Computed values

CC(O)O* → CO2* + C* on Ir(100) was studied in r2SCAN+rVV10//rev-vdW-DF2 (remark: not checked against measurements), where its ΔE_rxn (species adsorbed separately) equals -0.72 eV.
Within r2SCAN+rVV10//rev-vdW-DF2, the reaction Si2H6* → SiH3SiH2* + H* on Ru(10-15) precovered with 2.4 Me-amd per nm² (1.69 nm² cell, Me-amd: N,N'-dimethylacetamidinate) (remark: not checked against measurements; an adsorbate has partly split; an adsorbed state may be short-lived; it may split as it lands) is found to have a ΔE_rxn (species adsorbed separately) of -0.57 eV.
Within HSE06-D3(BJ)//r2SCAN+rVV10 with a CCSD(T) cluster correction, the etch step Br(g) → Br (on the site's own Si), with the surface's Si-Si parted (the first reaction of Br• near the Si-Si chain bond of (*Si)(*SiF)SiF2; once the site has reacted with 1 F2) on Si(110) with one F bonded to every outermost Si atom (cell area 1.25 nm²) (remark: not checked against measurements; without the halogen atom's spin-orbit coupling) is found to have a reaction energy with the separated reactants as the zero of energy of -1.57 eV.
Within rev-vdW-DF2, decomposition of adsorbed CHCCHCCO to adsorbed CHCCHC and adsorbed CO on the Rh(100) surface (remark: not checked against measurements) is found to have a ΔE_rxn (species adsorbed separately) of -0.79 eV.
the reaction Ru(acac)(CO)2* → Ru(CO)2* + acac* on Al/Ru-terminated RuAl(110) (acac: acetylacetonate) was studied in RPBE//rev-vdW-DF2 (remark: this method puts whole depositions too far uphill), where its ΔE_rxn (species adsorbed separately) equals 0.11 eV.
Within rev-vdW-DF2//r2SCAN+rVV10, the reaction O-H* + O-Sb(NMe2)2* → (O)2Sb(NMe2)* + HNMe2 (later ligand exchange; following O-H* + Sb(NMe2)3 → O-Sb(NMe2)2* + HNMe2; the grafted Sb is bonded to one O of the surface) on amorphous SiO2 with 4.1×10¹⁴ OH/cm² (surface supercell of 1.45 nm²) (remark: not checked against measurements; one patch of a glass that a learned potential made) is found to have a reaction energy to separated products at the most favorable site found of 0.45 eV.
The reaction GeH2C4H9* → GeH3* + CH2C(CH3)2(g) (β-hydride elimination; the group's β H atom goes to the Ge atom that bore the alkyl) at the two atoms of one dimer (Ge-GeH2C4H9 and Ge-H) on otherwise H-covered Si(001)-2×1, with its top layer of Ge (simulation cell of area 2.36 nm²) was studied in HSE06-D3(BJ)//r2SCAN+rVV10 (remark: not checked against measurements), where its reaction energy to the separated products equals 1.30 eV, its surface reaction energy before desorption of the gaseous product equals 1.07 eV and its desorption energy of the gas-phase product equals 0.23 eV.
Within r2SCAN+rVV10//rev-vdW-DF2, the decomposition of surface-bound CHCCHCHCHO to surface-bound CHCCHCHCO and hydrogen adatom on Pt(111) (remark: not checked against measurements) is found to have a ΔE_rxn (species adsorbed separately) of -0.79 eV.
Within RPBE//rev-vdW-DF2, cyclo[CH2CH2CH2CH2CH2CH2]* → cyclo[CH2CH2CH2CH2CH2CH]* + H* on the Mo/Si-terminated tetragonal MoSi2(110) surface (remark: not checked against measurements) is found to have a ΔE_rxn (species adsorbed separately) of 0.79 eV.
Within RPBE//r2SCAN+rVV10, the etch step (*N)(*O)2Si(NH2) + H2O(g) → (*N)(*O)Si(NH2)(OH) + *OH (H2O breaking the Si-O back bond) on amorphous Si2N2O with 1.7 NH2, 3.4 OH and 3.4 NH per nm² (at the Si that starts bonded to O at 1.63, O at 1.64, N at 1.71 and N at 1.72 Å, whose 1.63 Å bond breaks, 1.18 nm² cell) (remark: not checked against measurements; its edge-sharing tetrahedra may be unusually reactive; one patch of a glass that a learned potential made; one site of one small amorphous model; the surface is metastable, as it has a lower form) is found to have a product energy minus the sum of the isolated reactant energies of 0.79 eV.
the reaction Ni(acac)* → Ni* + acac* on Al-terminated Ni2Al3(10-11) (acac: acetylacetonate) was studied in RPBE//rev-vdW-DF2 (remark: this method puts whole depositions too far uphill), where its ΔE_rxn (species adsorbed separately) equals 0.10 eV.
the elementary step NH2* → NH* + H* on NH-precovered Mo(321) (14.4 NH/nm²) (A = 1.11 nm²) was studied in rev-vdW-DF2 (remark: not checked against measurements; the search may have missed a lower arrangement of the layer), where its ΔE_rxn (species adsorbed separately) equals 0.10 eV.
the reaction Ti(N(CH3)2)3(Cp)* → Ti(CH3NCH2)(N(CH3)2)2(Cp)* + H* on Si/Ti-terminated C54-TiSi2(131) (axes a < b < c) was studied in RPBE//rev-vdW-DF2 (remark: this method puts whole depositions too far uphill; an adsorbate's ring lies on the surface, and has nearly left its metal; a bond is so stretched that an adsorbate may be little more than its pieces), where its ΔE_rxn (species adsorbed separately) equals 0.14 eV.
CH2C(CH2)NH* → CH2C(CH2)N* + H* on η2-CuAl(001) (Al/Cu-terminated, axis convention b < c < a) was studied in r2SCAN+rVV10//rev-vdW-DF2 (remark: not checked against measurements), where its ΔE_rxn (species adsorbed separately) equals 0.46 eV.
Within r2SCAN+rVV10//rev-vdW-DF2, the dissociation of adsorbed Al(CH3CH(CH2)CH3)2Br into adsorbed Al(CH3CH(CH2)CH3)2 and adsorbed Br on Al-terminated D0₂₃-ZrAl3(110) (remark: this method puts whole depositions too far uphill) is found to have a ΔE_rxn (species adsorbed separately) of -0.12 eV.
The reaction AsHC(CH3)3* → AsH* + H* + CH2C(CH3)2(g) (β-hydride elimination; the group's β H atom goes to a surface Ge atom that is two bonds from its site) at the two atoms of one dimer (Ge-AsHC(CH3)3 and Ge-H) on otherwise clean germanium (001)-(2×1) surface (surface supercell of 2.56 nm²) was studied in r2SCAN+rVV10 (remark: not checked against measurements), where its reaction energy to the separated products equals 1.34 eV, its surface reaction energy excluding product desorption equals 0.92 eV and its desorption energy of the gaseous product equals 0.42 eV.
bond scission in adsorbed SiHN(CH3)2 yielding SiN(CH3)2* + H* on the Ni/Si termination of NiSi(010) (Miller indices for b < a < c) was studied in r2SCAN+rVV10//rev-vdW-DF2 (remark: not checked against measurements), where its ΔE_rxn (species adsorbed separately) equals -0.06 eV.
Within rev-vdW-DF2//r2SCAN+rVV10, the etch step (*Cl)2(*O)2(*OH)3YCl → the surface without it + YCl3(g) (YCl3 leaving; once the site has reacted with 3 HCl) on clean bixbyite-type Y2O3(111) (in-plane cell area of 1.94 nm²) (remark: not checked against measurements) is found to have a reaction energy to separated products of 5.06 eV and a desorption energy of the gas-phase product of 3.63 eV.
Within r2SCAN+rVV10//rev-vdW-DF2, the reaction ZrCpCl3* + H* → ZrCpCl2* + HCl* on Si-terminated ZrSi2(021) (axes c < a < b) (remark: this method puts whole depositions too far uphill) is found to have a ΔE_rxn (species adsorbed separately) of 1.06 eV.
Al(CH3CH(CH2)CH3)* + H* → Al* + CH3CH(CH3)CH3* at the Al-terminated NiAl(100) surface was studied in RPBE//rev-vdW-DF2 (remark: this method puts whole depositions too far uphill), where its ΔE_rxn (species adsorbed separately) equals 0.35 eV.
The ligand transfer F* + SiCl(CH3)3 → Cl* + SiF(CH3)3, which hands Cl to a top Al atom (originally bonded to 3 O and 3 F) on F-terminated α-Al2O3(0001) (15.3 F/nm²) (cell area 1.37 nm²) was studied in HSE06-D3(BJ)//r2SCAN+rVV10 (remark: not checked against measurements; a surface atom is also pulled from its site; the product has a lower form), where its reaction energy from the separated reactants to the separated products equals 2.40 eV and its product desorption energy equals 1.00 eV.
the reaction Ni(tmeda)Cl2* + Si* → Ni(tmeda)Cl* + SiCl* on Ni(111) (tmeda: tetramethylethylenediamine) was studied in RPBE//rev-vdW-DF2 (remark: this method puts whole depositions too far uphill), where its ΔE_rxn (species adsorbed separately) equals -1.35 eV.
NH* + O* → OH* + N* on the mixed silicon–titanium-terminated (0001) surface of Ti5Si3 was studied in optB88-vdW//rev-vdW-DF2 (remark: not checked against measurements; the program warned about an electronic state; an adsorbed atom has sunk below the surface), where its ΔE_rxn (species adsorbed separately) equals -0.30 eV.
Within RPBE//r2SCAN+rVV10, the etch step (*C)Si(OH)3 + H2O(g) + H2O(g) → *CH + H2O(g) + Si(OH)4(g) (H2O breaking the last Si-C back bond, with a second H2O as the proton's relay; once the site has reacted with 2 H2O) on H-terminated 4H-SiC(0001) (one H per surface Si atom) (in-plane cell area of 0.98 nm²) (remark: not checked against measurements; may include the relief of strain in an etched pit; on the hexagonally stacked one of this polytype's two terraces; other bonds change too) is found to have a reaction energy from separated reactants to separated products of -3.67 eV, an energy of reaction from infinitely separated reactants to surface-bound products prior to desorption of -3.68 eV and an E_des (both gaseous products together) of 0.01 eV.